DFT results

r2SCANh gives SrSnAs2 (space group Fdd2) a calculated minimum direct energy gap of 1.50 eV, a density of 4.95 g/cm^3 and a decomposition energy ΔE$_d$ (compound minus competing phases) of 45 meV per atom.
r2SCAN+rVV10 predicts that LiInAlSbO6 (space group Pna21) has a calculated minimum direct energy gap of 2.95 eV.
DFT-HSE06 predicts that YIn2(BO3)3 (space group C2/c) has a calculated minimum direct energy gap of 5.33 eV, a calculated fundamental gap including spin–orbit effects of 5.26 eV, a density of 5.02 g/cm^3 and a decomposition energy ΔE$_d$ (compound minus competing phases) of 15 meV per atom.
DFT-HSE06 predicts that cubic Na$_6$Sn$_2$(BO$_3$)$_4$(SO$_4$) (space group No. 203) has a calculated minimum direct energy gap of 5.58 eV and a calculated fundamental gap including spin–orbit effects of 5.55 eV.